Simulation summary

[HSEsol] monoclinic Mn2PBr in Cm, +2% uniaxial strain parallel to [100]: maximum local spin moment = 4.176 μB